Computed values

formula	symmetry	method	remark	net magnetic moment [μB/atom]
K4MgCl6	R-3c	r2SCAN+rVV10	-	0.00
Li2IrAl2	R-3m	r²SCAN	-	0.00
InCs3O3	P2_1/c	HSE	-	0.00
Ir4Si5	P2_1/m	r²SCAN	-	0.00
BaRuS2O8	C2/m	HSEsol	-	0.00
SnTl3Pt2	Pn-3m	r²SCAN	-	0.00
NiSr2O4	I4/mmm	r²SCAN	the magnetic order is undecided	0.09
Ti2BN	P6_3/mmc	r²SCAN	-	0.00
Mo7Bi8Se14S12	P1	r2SCAN+rVV10	-	0.00
Zr3PbB5	P-3m1	r²SCAN	-	0.00
CaAuBF10	P3	optB88-vdW	-	0.00
sodium germanate (Na2GeO3)	Cmc2_1	GGA-PBEsol	-	0.00
TaNaB3	R-3m	r2SCAN+rVV10	-	0.00
TaTi2ScC4	R-3m	r²SCAN	-	0.00
vanadium disulfide (VS2)	P6_3/mmc	r2SCAN+rVV10	the magnetic order is undecided	0.31
Nb2Sr5O10	C2	r²SCAN	-	0.00
SrB3C3	Pm-3n	r²SCAN	-	0.00
Ta2Ti	P4_2/mnm	r²SCAN	-	0.00
NaTlF4	P3	r2SCAN+rVV10	-	0.00
CdCa3Te4O16	P2	r²SCAN	-	0.00
Ca7SnNb8F48	Cm	r²SCAN	the magnetic order is undecided	0.12
Sn3Cu3Hf3Sb	R3c	r2SCAN+rVV10	-	0.00
Ti5ScN3	Imma	r²SCAN	-	0.00
Zn2Cu3Ir11Ni2Mg2	Pmm2	r²SCAN	the magnetic order is undecided	0.04
Sc15Cs7S24	P-31m	r2SCAN+rVV10	-	0.00
Ti6C2N3	C2/m	r²SCAN	-	0.00
K6PdPtH2S4O12Cl4	P1	r²SCAN	-	0.00
tetragonal BiOBr	P4/nmm	LDA	-	0.00
Sc10CsTe12	P2/m	r2SCAN+rVV10	-	0.00
Cu2CaO3	Pmmn	r2SCAN+U+rVV10	-	0.00
Cd2HgF6	P-3m1	r2SCAN+rVV10	-	0.00
Nd3Si6N11	P-421m	r²SCAN	4f moments left out	0.00